Calculated properties

crystal, symmetry, case, functional, result
In1 Ni9 Sn2, P4/mmm, -, PBEsol+DMFT, theoretical band gap 0.0 eV
Au2 Se2 Si1 Te2 Zn1, C2, -, r²SCAN, lowest optical phonon at the zone centre (negative if imaginary) 29.07 cm⁻¹
As2 Si1 Zr6, P6̄2m, -, BEEF-vdW, density of states within about 0.2 eV of the Fermi level 0.362 states/eV per atom
C4 Nb2 Si1 Zr1, R3m, -, GGA-PBEsol, density of states within about 0.2 eV of the Fermi level 0.213 states/eV per atom
Nb3CrAl2B2, P3m1, on the lattice of Nb3CrAl2C2, GGA-PBEsol, mean distance to the nearest neighbour 2.275 Å; mean distance from the B site to its 6 nearest neighbours 2.145 Å
Bi1 Cs1 In1 Tl1, R3m, fixed CsLiTlBi cell, r²SCAN, hole mass (harmonic mean over directions) 0.140 m_e
GdCuGe, P63/mmc, -, PET-OMat-S (machine-learned potential), lowest optical phonon at the zone centre (negative if imaginary) -42.05 cm⁻¹
Ni1 Pt3, P4/mmm, "+1.6% [001] uniaxial strain, lateral dimensions fixed", PBEsol+DMFT, largest lasting moment of a d shell in the paramagnet 0.363 μB; largest instantaneous moment of a d shell 1.068 μB; mass enhancement of the quasiparticles 1.325